AgMgLa in No. 187; DFT-r2SCAN; resistivity times mean free path along worst axis 21.2 ×10⁻¹⁶ Ω m²
InCaCs2Sb2 in No. 72; r2SCAN+rVV10; wavelength (dip in reflectance) 520 nm; reflectance (dip in reflectance) 29 %
C12H11N3O3 in No. 2; DFT-HSE06; computed band gap 2.84 eV
NiCoBaAs2 in No. 119; DFT-r2SCAN; states at the Fermi level per eV per atom of its element (Ba 5d) 0.43; states at the Fermi level per eV per atom of its element (Co 3d) 0.99; states at the Fermi level per eV per atom of its element (Ni 3d) 0.68; states at the Fermi level per eV per atom of its element (As 4s) 0.027; states at the Fermi level per eV per atom of its element (As 4p) 0.42
Zn4Au3CuLa2 in No. 115; DFT-r2SCAN; electrons per atom (filled shells, La 5d) 2.4; band centre from the Fermi level (filled shells, La 5d) -2.41 eV; electrons per atom (filled shells, La 4f) 0.2; band centre from the Fermi level (filled shells, La 4f) -1.78 eV; electrons per atom (filled shells, Cu 3d) 9.8; band centre from the Fermi level (filled shells, Cu 3d) -2.93 eV
GaTi5As2 in No. 140; DFT-r2SCAN; electrons per atom (filled shells, Ti 3d) 3.0; band centre from the Fermi level (filled shells, Ti 3d) -1.62 eV; electrons per atom (filled shells, Ga 4s) 1.1; band centre from the Fermi level (filled shells, Ga 4s) -7.19 eV; electrons per atom (filled shells, Ga 4p) 2.6; band centre from the Fermi level (filled shells, Ga 4p) -2.97 eV
Zn5RhNi2Mg2 in No. 127; DFT-r2SCAN; volume 14.1 Å³/atom
CoCeKSe3 in No. 63; r2SCAN+rVV10; band centre from the Fermi level (filled shells, Co 3d) -2.87 eV; electrons per atom (filled shells, Se 4p) 4.7; band centre from the Fermi level (filled shells, Se 4p) -2.79 eV